{"formula": "Mn₄GeSb", "sg": "P4mm", "xc": "r2SCAN", "enthalpy of formation [eV atom⁻¹]": -0.15}
{"formula": "KRh₆As₄", "sg": "P-6m2", "xc": "LDA", "bulk modulus B [GPa]": 195}
{"formula": "Sc₂SnS₄", "sg": "Pnma", "xc": "r2SCAN", "average volume per atom [A^3/atom]": 21.6}
{"formula": "lanthanum oxyfluoride (LaOF)", "sg": "Pnma", "case": "(1 0 1) surface", "xc": "r2SCAN", "γ_surf [J/m2]": 0.86}